DFT (PBEsol) predicts that the band of the umbrella of CH3 bonded to Si (one mode per cell) at the reacting site after the step SiH3CH3(g) → SiH2CH3* + H* (at the two atoms of one dimer (bare Ge and bare Ge)) on otherwise H-covered Si(001)-2×1 (2.4 nm² cell) (remark: not checked against measurements; the product may have lower forms; rough, from few k-points) has a per-cell infrared absorption intensity summed over x and y in the surface plane of 4.8 km/mol.
harmonic transition-state theory on RPBE//rev-vdW-DF2 gives the H-transfer step from adsorbed CH₃CH₂C to the Co(0001) surface, CH₃CH₂C* → CH₃CHC* + H* a log₁₀ of the forward rate constant k_f (s⁻¹) at 200 °C of 5.3, a log₁₀ of the forward rate constant k_f (s⁻¹) at 300 °C of 6.6, a log₁₀ of the forward rate constant k_f (s⁻¹) at 400 °C of 7.5 and a log10 k_b (s⁻¹ per site, unit coverages) at 300 °C of 8.0.